Calculated properties

Q: What does rev-vdW-DF2 give for CH₂F₂(ads) on Rh(100)?
A: The d(F–C) in the adsorbate is 1.38 Å and the d(C–H) in the adsorbate is 1.10 Å.